First-principles data

Crystal; Case; Functional; Remark; Result
aqueous Ge-O scission with HF as the etching species (Ge(OH)3-OGe(OH)3 cluster for GeO2); 1 further explicit water, etchant at 1 mol/L, associative path; ωB97M-V/SMD//B3LYP-D4; this method missed its lab check; "E_elec(RC) rel. to isolated reactants -41.4 kJ/mol; TS1 electronic energy relative to infinitely separated reactants (Ge-F bond forming, H transferring) -19.3 kJ/mol; electronic energy of adduct IM1 with respect to the separated reactants -37.8 kJ/mol; ΔE_elec of the H-transfer transition state TS2 vs. separated reactants -37.2 kJ/mol; E_elec rel. to isolated reactants (2nd intermediate, adduct) -57.9 kJ/mol; electronic energy of TS3 (2 H transfers) relative to the separated reactants -18.4 kJ/mol"
Si–C bond cleavage in the SiC or SiCO cluster model Si(OH)3-CH2SiH3 by HF2⁻ in aqueous solution; 3 further explicit waters, etchant at 1 mol/L, associative path; ωB97M-V/SMD//B3LYP-D4; this method missed its lab check; E_elec(RC) rel. to isolated reactants -60.6 kJ/mol